DFT results

Within r2SCAN+rVV10, the band of the Ge-Si stretch of SiH3 bonded to Ge (mixed with the motion of the slab's own bonds; one mode per cell) at the reacting site after the step Si2H6(g) → SiH3* + SiH3* (at neighbouring atoms of two dimers in one row (bare Si and bare Ge)) on otherwise H-terminated Si(001)-2×1 (A_cell = 2.4 nm²) (remark: the product may have lower forms; less sure, as it couples to atoms that were held) is found to have a ν̃_harm of 349 1/cm and a harmonic frequency with H replaced by D of 337 1/cm.

A gain peak (mostly the scissor of NH2 bonded to Hf) in the infrared difference spectrum (after less before, reacting groups only, field normal to the surface, 20 cm-1 line width) of the step O-HfCl3* + NH3 → O-HfCl2(NH2)* + HCl (earlier: HfCl4 binds at O-H and loses Cl as HCl) on α-cristobalite SiO2(101) with a single-silanol density of 4.9 nm⁻² (A_cell = 1.6 nm²) was studied in r2SCAN+rVV10 (remark: such values missed their lab check in r2SCAN+rVV10; the product may have lower forms), where its ν̃_harm equals 1537 1/cm.

Interstitial O next to interstitial O in β-Si3N4 (space group P63/m) (charge -1, C1 symmetry, local vibrational mode: the only one, mainly a stretch of N-N) was studied in HSE06 at r2SCAN's lattice, where its ν_harm equals 1289 1/cm.

Interstitial H in HfO2 (space group Pca21) (charge +1, C1 symmetry, local vibrational mode: the 2nd highest of 3, a bend or wag of H across its bond to O) was studied in RPBE at r2SCAN's lattice, where its ν_harm equals 945 1/cm.